Calculated properties

crystal, case, theory, remark, result
interstitial F at the asymmetric 70° grain boundary (10 -6 -4 1)/(8 -6 -2 -9) in hcp Ru, "site ranked 26 of 79 from the most stable by a learned potential, 0.99 solute atoms per nm²", r²SCAN + Landauer transport, this method missed its lab check on pure metals' clean boundaries; it moved off that site as it relaxed, ΔRA relative to the clean boundary 0.095 fΩ m²; area-normalized resistance 0.855 fΩ m²; mean electron reflection probability for incidence from the (10 -6 -4 1) grain 54.7 %; mean electron reflection probability for incidence from the (8 -6 -2 -9) grain 60.2 %; ballistic Landauer conductance per unit area 0.6717 ×10¹⁵ S/m²
P at the Σ5 (210)[001] symmetric tilt grain boundary in bcc Mo, "substituting for Mo, 1.13 solute atoms per nm²", LAK + Landauer transport, the same calculation in r2SCAN missed its lab check on pure metals' clean boundaries; may not be converged, ΔRA relative to the clean boundary 0.030 fΩ m²; area-normalized resistance 1.02 fΩ m²; average probability of electron reflection 54.4 %; ballistic Landauer conductance per unit area 0.5324 ×10¹⁵ S/m²
Sc at the [1-10]-tilt Σ11 (113) symmetric grain boundary in fcc Rh, "substituting for Rh, 8.35 solute atoms per nm²", r²SCAN + Landauer transport, this method missed its lab check on pure metals' clean boundaries; may not be converged, ΔRA relative to the clean boundary 0.742 fΩ m²; area-normalized resistance 0.936 fΩ m²; average probability of electron reflection 68.8 %; ballistic Landauer conductance per unit area 0.7347 ×10¹⁵ S/m²
Σ5 (310)[001] symmetric tilt GB in CsCl-type RuAl with Ag on Ru sites, 1.18 solute atoms per nm², PBEsol + Landauer transport, the same calculation in r2SCAN missed its lab check on pure metals' clean boundaries; the solute hardly binds there; the solute's site lies off the boundary plane; may not be converged, ΔRA relative to the clean boundary -0.24 fΩ m²; area-normalized resistance 2.00 fΩ m²; average probability of electron reflection 72.5 %; ballistic Landauer conductance per unit area 0.3614 ×10¹⁵ S/m²
S at the grain boundary of a Σ5 (001) twist bicrystal of fcc Cu, "substituting for Cu, 3.13 solute atoms per nm²", PBEsol + Landauer transport, the same calculation in r2SCAN missed its lab check on pure metals' clean boundaries; the solute changed the boundary's structure; may not be converged, ΔRA relative to the clean boundary 0.497 fΩ m²; area-normalized resistance 0.657 fΩ m²; average probability of electron reflection 42.1 %; ballistic Landauer conductance per unit area 0.6418 ×10¹⁵ S/m²
H solute at the Ir Σ5(310)[001] STGB (fcc), "interstitial, 1.07 solute atoms per nm²", PBEsol + Landauer transport, the same calculation in r2SCAN missed its lab check on pure metals' clean boundaries; may not be converged, ΔRA relative to the clean boundary 0.006 fΩ m²; area-normalized resistance 0.790 fΩ m²; average probability of electron reflection 61.9 %; ballistic Landauer conductance per unit area 0.7835 ×10¹⁵ S/m²